According to non-spin-polarized r2SCAN+rVV10//rev-vdW-DF2 in VASP, the cleavage of Ni(CH2CHCH2)(CH2CCH2) adsorbed on NiSi2(111) into Ni(CH2CHCH2) and CH2CCH2 surface species (remark: the same calculation in rev-vdW-DF2 missed its lab check; these minima needn't be the lowest) has a forward E_b with the local minimum just ahead of the TS on the path as initial state of 0.025 eV and a barrier of the reverse reaction from the nearest minimum on the product side of the transition state of 1.101 eV.

At the non-spin-polarized r2SCAN+rVV10//rev-vdW-DF2 in VASP level, the reaction Ir(CH2CHCH2)* → Ir* + CH2CHCH2* on IrAl(110) (remark: the same calculation in rev-vdW-DF2 missed its lab check; these minima needn't be the lowest) shows a forward E_b with the local minimum just ahead of the TS on the path as initial state of 0.632 eV and a barrier of the reverse reaction from the nearest minimum on the product side of the transition state of 0.265 eV.